The (110) surface of Ti2MoMn3 (space group P4/mmm) (4.2 Å film) was studied in PBEsol, where its density of states within about 0.2 eV of the Fermi level equals 1.297 states/eV per atom, its spin polarisation near the Fermi level equals -30.10 % and its largest spin moment on one atom equals 2.006 μB.
Within r2SCAN, a (101) surface slab of RuIrCu intermetallic (roughly 10 angstroms thick) is found to have a density of states within about 0.2 eV of the Fermi level of 0.935 states/eV per atom.
A (100)-oriented surface of Sc2ZrAl5 intermetallic (space group I4/mmm) (t_film = 8.2 Å) was studied in r2SCAN+D3(BJ)-ATM+SOC, where its density of states within about 0.2 eV of the Fermi level equals 0.483 states/eV per atom.
Within HSE06, a (110)-oriented surface of magnesium indium nitride (Mg4In2N) (space group I41/amd) (t_film = 6.2 Å) is found to have a density of states within about 0.2 eV of the Fermi level of 0.383 states/eV per atom.